Calculated properties

The (001) surface of CaMoO3 in P21/c (ending in 2 O over Ca, from the bulk band edges) was studied in r²SCAN+U, where its valence band maximum below the vacuum level equals 4.71 eV.
Within r²SCAN, a (010) slab of orthorhombic perovskite SrSnO3 in Pnma (top layer O, then Sn, from the bulk band edges) is found to have an electron affinity (EA) of 3.63 eV.
Ge_Sc in thortveitite-type Sc2Ge2O7 was studied in r²SCAN with HSE06 band edges (remark: The perfect crystal gains by a distortion that a defect or a carrier set off in another calculation, so it is probably unstable at 0 K, and these numbers are for the undistorted form), where its (1−/1+) transition level above the valence band equals 4.05 eV and its (1−/1+) transition level below the conduction band equals 2.28 eV.
A (110) slab of Zr-Cu-Zn compound ZrCu2Zn in Fm-3m (top layer ZrCu2Zn, then ZrCu2Zn) was studied in r²SCAN, where its scalar surface stress ½ Tr f (positive if tensile) equals 2.0 N/m.
A random solid solution of Ti2Ga0.25Sn0.75C in P63/mmc was studied in r²SCAN, where its enthalpy of formation equals -0.83 eV per atom.
Within HSE, a nearest-neighbor Sn_Zn–V_O pair in zincite (ZnO) is found to have a binding energy (EF = Ev + Eg/2, energy released on pairing) of 0.36 eV, a binding energy (n-type limit, EF = Ec, energy released on pairing) of 0.87 eV and a binding energy (neutral pair from neutral constituents, energy released on pairing) of 0.87 eV.
Pm_Cu in kesterite Cu2ZnSnS4 (2c lattice site at (0, 0.5, 0.25) in reduced coordinates) was studied in r²SCAN with HSE06 band edges (remark: further charges may be stable; 4f levels left out), where its (0/2+) transition level above the valence band equals 0.98 eV and its (0/2+) transition level below the conduction band equals 0.33 eV.
Within HSE, a (110) slab of scheelite-type HfSiO4 (top layer 2 O, then HfSi, from the bulk band edges) is found to have a valence band maximum below the vacuum level of 8.72 eV.